{"formula": "AgScTe2", "sg": "P-4m2", "case": "1 GPa", "xc": "PET-OMat-S (machine-learned potential)", "mean atomic volume [Å³ per atom]": 33.6}